Simulation summary

With r2SCAN+U, we obtain for Cs12Ba6MnMo11O48 (space group P1) (remark: the magnetic order is undecided) a max. atomic moment of 0.82 μB, a J$_s$ of 0.01 T and an energy of the lowest non-ferromagnetic order relative to the ferromagnetic state of 0.0 meV per magnetic atom.
Calculations on Pd$_2$Co$_3$V (space group C2/m, no. 12) with DFT (r2SCAN) (remark: the magnetic order is undecided) yield a max. atomic moment of 1.98 μB, a J$_s$ of 0.00 T and an absolute value of the spin polarization at E$_F$ of 0.00 %.
With DFT (r2SCAN), we obtain for RuInSrO$_5$ (space group P2$_1$/c, no. 14) a max. atomic moment of 1.49 μB, a J$_s$ of 0.00 T and an energy of the lowest non-ferromagnetic order relative to the ferromagnetic state of -62 meV per magnetic atom.
With r2SCAN+rVV10, we obtain for SnPdFeGeS$_4$ (space group P1, no. 1) a max. atomic moment of 3.12 μB, a J$_s$ of 0.00 T and an energy of the lowest non-ferromagnetic order relative to the ferromagnetic state of -20 meV per magnetic atom.
With DFT (r2SCAN), we obtain for TiGeRuO6 (space group P-1) a max. atomic moment of 1.02 μB and a J$_s$ of 0.00 T.
With DFT (r2SCAN), we obtain for Al$_2$Cr$_5$Si (space group I4/mcm, no. 140) a max. atomic moment of 2.84 μB, a J$_s$ of 0.00 T and an absolute value of the spin polarization at E$_F$ of 0.00 %.
Calculations on LiMnRuO4 (space group P3121) with r2SCAN+U (remark: the magnetic order is undecided) yield a max. atomic moment of 3.44 μB, a J$_s$ of 0.31 T, an absolute value of the spin polarization at E$_F$ of 100 % and an energy of the lowest non-ferromagnetic order relative to the ferromagnetic state of -40 meV per magnetic atom.
Calculations on CuNiV$_2$ (space group I4/mmm, no. 139) with DFT (r2SCAN) yield a max. atomic moment of 0.85 μB, a J$_s$ of 0.00 T, an absolute value of the spin polarization at E$_F$ of 0.00 % and an energy of the lowest non-ferromagnetic order relative to the ferromagnetic state of -16 meV per magnetic atom.